At the r²SCAN level, hexagonal MgCdZnS3 [P6_3mc] shows a formation enthalpy of -1.14 eV per atom.

At the r²SCAN level, hexagonal La3RhAl3Sn2 [P-62m] shows a formation enthalpy of -0.78 eV per atom.

At the r²SCAN level, Ba2SrB2O6 [C2/m] shows a formation enthalpy of -3.05 eV per atom.

According to HSE06, monoclinic Nb3VC2Si2 [Pm] has a formation enthalpy of -0.57 eV per atom.

According to SevenNet-0 (machine-learned potential), tetragonal TaV7W2Cr2 [I4mm] has a formation enthalpy of -0.14 eV per atom.

According to BEEF-vdW, rhombohedral In3Au3AlAs7 [R3m] (remark: doubtful: it includes the strain energy of another functional's geometry) has a formation enthalpy of 0.04 eV per atom.

According to HSE06, tetragonal Sc2HfZnN [P4/mmm] (remark: doubtful: it includes the strain energy of another functional's geometry) has a formation enthalpy of -0.98 eV per atom.

At the r2SCAN+rVV10+SOC level, Tl2Pb2S3 [C2/m] shows a formation enthalpy of -0.51 eV per atom.

At the rSCAN level, orthorhombic In3GaP2Sb2 [Pmm2] shows a formation enthalpy of -0.25 eV per atom.

At the r2SCAN+D3(BJ) level, trigonal Pt3TeSe5 [P3m1] shows a formation enthalpy of -0.42 eV per atom.

According to PBEsol, tetragonal Zr4CoPd [P4/mmm] has a formation enthalpy of -0.34 eV per atom.

At the HSE06 level, orthorhombic Mo2RuNi [Pmm2] shows a formation enthalpy of 0.12 eV per atom.